Calculated properties

Crystal  Symmetry  Method  Average Sc Bader charge [e]  Average Co Bader charge [e]  Average Ga Bader charge [e]
ScCoGa  C2/m  DFT-r2SCAN  1.55  -0.94  -0.62